First-principles data

At the DFT (r2SCAN) level, Sr2CoN2O8 [C2/m] shows a largest spin moment on one atom of 2.633 μB.

At the hybrid DFT (HSE06) level, Sc2TiIn [#123] (with the lattice vectors of Sc2ZrIn) shows a bulk modulus of 58 GPa.